{"formula": "TiF2⁻ formation by electron attachment to gas-phase TiF2Cl with loss of a neutral chlorine atom", "xc": "r2SCAN-D4//ωB97X-D3(BJ)", "remark": "not checked against measurements", "thermochemical threshold E_th(0 K) [eV]": 4.09}
{"formula": "antipolar Pbca HfO2 with a cation-site Sn fraction of 3.12% and an uncompensated O-site vacancy fraction of 1.56%", "case": "zero pressure, one Hf31SnO63 SQS", "xc": "r2SCAN+rVV10", "remark": "not checked against measurements", "shortest cell edge in the pseudocubic setting [Å]": 4.981, "intermediate-length cell edge in the pseudocubic setting [Å]": 5.059, "longest edge of the pseudocubic cell [Å]": 5.226}
{"formula": "gas-phase dissociative ionization e⁻ + AlH3(NHMe2) → AlH2(NHMe2) + H⁺ + 2 e⁻", "xc": "PBE0-D3(BJ)//ωB97X-D3(BJ)", "remark": "not checked against measurements", "thermochemical threshold E_th(0 K) [eV]": 17.17}
{"formula": "Si(100)-2×1 surface saturated with H–Si–Si–OH dimers, all oriented the same way within a row", "case": "surface Si atom (bonded to H and 2 Si, and to C of the adsorbate; 1.4 Å below the adsorbate-free surface's top heavy atom) beside reacted hexafluoroacetylacetone (enol) (inserted into a surface Si-Si bond), at a coverage of 0.85/nm²", "xc": "PBEsol ΔSCF on r2SCAN+rVV10 geometries", "remark": "its lab check passed, but had no case like this; other products may be lower", "Si 2p3/2 XPS peak position on a binding-energy scale zeroed at the adsorbate-free surface's vacuum level and calibrated with one measured line [eV]": 104.31, "silicon 2p3/2 core-electron binding energy shift (ΔCEBE) from the same level in the substrate [eV]": 0.60}